We ran HSE12 on the (010) surface of InAl3Sb4 (Cm) (8.9 Å film) and found that its calculated band gap is 1.52 eV. When orthorhombic Au8Ag3Ga2 (Cmmm, no. 65) is calculated with DFT-PBEsol, the calculated band gap is 0.00 eV. We ran DSH on Ba2SrCaSe2S2 (P2/m) and found that its calculated band gap is 3.66 eV. When tetragonal Sc4CoNi3 (P4/mmm, no. 123) is calculated with DFT-HSE06, the calculated band gap is 0.00 eV. When monoclinic Sc2RhGeSi (C2/m, no. 12) is calculated with r2SCAN+SOC, the calculated band gap is 0.00 eV. We ran r2SCAN+SOC on monoclinic Zr2PtGe(010) surface (P2_1/m, no. 11) (film thickness 5.9 Å) and found that its calculated band gap is 0.00 eV. We ran HSE03 on Ti2TaIr (P4/mmm) and found that its calculated band gap is 0.00 eV. When a freestanding sheet of monoclinic Sn2GeS2Se4 (C2/m, no. 12) (1L nanosheet) is calculated with HSE06+D3 (remark: doubtful: differences from other cells or methods may come from unequal k-meshes, smearings or other settings), the calculated band gap is 1.27 eV. When tetragonal Mn4Co3Ni(100) surface (I4/mmm, no. 139) (film thickness 6.0 Å) is calculated with HSE12, the calculated band gap is 0.00 eV. When a (11-20) slab of LiBr (lithium bromide) (thickness t ≈ 8 Å) is calculated with MS2, the calculated band gap is 5.82 eV. We ran DFT-HSE06 on MgCd2O3 (Cmc21) and found that its calculated band gap is 2.26 eV. When monoclinic Ca2Pd6Sb(100) surface (C2/m, no. 12) (film thickness 4.7 Å) is calculated with DFT-HSE06, the calculated band gap is 0.00 eV. When a (110) slab of Ta5W4Ru (thickness t ≈ 9 Å) is calculated with DFT-r2SCAN, the calculated band gap is 0.00 eV. We ran LDA (VWN) on a freestanding sheet of rhombohedral CaBi2O4 (R-3m, no. 166) (layer count 2) and found that its calculated band gap is 2.38 eV. When cubic TiRuFeGe(110) surface (F-43m, no. 216) (film thickness 10.4 Å) is calculated with r2SCAN+rVV10, the calculated band gap is 0.00 eV. When a (001) slab of BaMgAg (film thickness ~9 Å, plane indexed on the ordered lattice, Sr replacing the outermost Ba atoms) is calculated with DFT-r2SCAN, the calculated band gap is 0.00 eV. We ran DFT-HSE06 on Na4SiCN4 (C2/m) and found that its calculated band gap is 2.25 eV. When hexagonal Hf4BiAsP2(11-20) surface (P-6m2, no. 187) (film thickness 3.7 Å) is calculated with HISS, the calculated band gap is 0.00 eV. When the (001) surface of RhSn4 (I41/acd) (11.6 Å film) is calculated with vdW-DF3-opt2, the calculated band gap is 0.00 eV. We ran DFT-HSE06 on CaCoGa4 (Pmma) and found that its calculated band gap is 0.00 eV. When cubic Ra2YMoO6(110) surface (Fm-3m, no. 225) (film thickness 11.9 Å) is calculated with r2SCAN+rVV10, the calculated band gap is 0.00 eV. We ran N12 on monoclinic AgCuIn2Te3S (Cm, no. 8) and found that its calculated band gap is 0.00 eV. We ran HISS on tetragonal ZrRhAu(110) surface (I4mm, no. 107) (film thickness 12.1 Å) and found that its calculated band gap is 0.00 eV. We ran DFT-PBEsol on monoclinic MgZn3Mo4O16 (C2, no. 5) and found that its calculated band gap is 2.26 eV. We ran PBEsol+SOC on cubic BaIr2(001) surface (P4_332, no. 212) (film thickness 10.0 Å) and found that its calculated band gap is 0.00 eV. When a (100) slab of BaZnAl3 (around 13 angstroms thick, outermost zinc swapped out for magnesium) is calculated with DFT-HSE06, the calculated band gap is 0.00 eV. When orthorhombic La3Cu(100) surface (Imm2, no. 44) (film thickness 7.2 Å) is calculated with DFT-PBEsol, the calculated band gap is 0.00 eV. When a (001) slab of Sc2Ti2CBi2 (film thickness ~15 Å, plane indexed on the ordered lattice, La replacing the outermost Sc atoms) is calculated with BLYP, the calculated band gap is 0.00 eV. We ran DFT-HSE06 on tetragonal TiVSn(001) surface (I4/mmm, no. 139) (film thickness 14.3 Å) and found that its calculated band gap is 0.00 eV. We ran DFT-HSE06 on hexagonal MgNi3 (P6_3/mmc, no. 194) and found that its calculated band gap is 0.00 eV. We ran DFT-HSE06 on the (110) surface of Ba8ZnGa2 (C2/m) (16.4 Å film) and found that its calculated band gap is 0.00 eV. We ran HSE12s on orthorhombic Cu2InSn(100) surface (Pmmn, no. 59) (film thickness 8.1 Å) and found that its calculated band gap is 0.00 eV.